Calculated properties

* orthorhombic CaYAg$_2$Ga$_4$ (Amm2, orthorhombic): r2SCAN density of states within about 0.2 eV of the Fermi level 0.297 states/eV per atom
* rhombohedral Zn$_3$Ga$_2$Se$_6$ (R3, rhombohedral), biaxially strained by -1% in the (10$\bar{1}$0) plane: PBEsol mean electron effective mass 0.13 m_e
* trigonal TiSnPtS$_6$ (P$\bar{3}$1c, trigonal): rev-vdW-DF2 theoretical band gap 0.40 eV
* orthorhombic Cd$_6$S$_5$Se (C222, orthorhombic): Stillinger-Weber (force field) volume 25.3 Å³/atom
* orthorhombic Ir$_2$InB (Cmcm, orthorhombic), uniaxially strained by -1% along [010]: r2SCAN lattice constant a 2.936 Å, lattice constant b 12.98 Å, lattice constant c 5.782 Å, density 15.38 g/cm³, mean distance to the nearest neighbour 2.359 Å, shortest distance from In to its first shell of neighbours 2.858 Å
* triclinic C$_{10}$H$_{12}$Br$_2$CuN$_4$O$_2$ (P$\bar{1}$, triclinic), pressure: 1 GPa: rVV10 (remark: without LO-TO splitting) highest zone-center phonon frequency 3138 cm-1
* monoclinic SrSbO$_3$ (C2/m, monoclinic), keeping the SrBiO$_3$ lattice: HSE06+BSE median energy of the optical transitions 5.237 eV
* monoclinic C$_6$H$_6$Se$_4$ (P2$_1$, monoclinic), pressure: 1 GPa: DD-r2SCANH+SOC theoretical band gap 2.05 eV
* tetragonal Cu$_6$Fe$_2$SnS$_8$ (P$\bar{4}$m2, tetragonal), biaxially strained by +3% in the (001) plane: HSE06 (remark: not the ground state; doubtful: the run may have ended in a false, metastable or unconverged electronic or spin state) net magnetic moment 0.44 μB/atom
* orthorhombic PbSiC$_2$ (Pmm2, orthorhombic), pressure: 1.5 GPa: rev-vdW-DF2 (remark: doubtful) mean Fermi velocity 7.226 10⁵ m/s
* cubic TaCu (Pm$\bar{3}$m, cubic): PBEsol volume 14.7 Å³/atom
* Cd4GeSiO8 (P2/m), +0.8% biaxial strain in the (010) plane: GW (G0W0 from PBE) theoretical smallest direct gap 1.685 eV
* rhombohedral Mg$_3$Sc$_2$O$_6$ (R3m, rhombohedral): PBEsol hole mass (harmonic mean over directions) 1.307 m_e
* tetragonal SrCrO$_2$ (P4/mmm, tetragonal), biaxially strained by +2% in the (100) plane: PBEsol volume 13.5 Å³/atom
* MoCo3Pt2Ni2 (P-4m2), at 4 GPa: LDA net magnetic moment 0.57 μB/atom
* Sr4Rh3P (Pmm2): r2SCAN elastic Debye temperature 212.9 K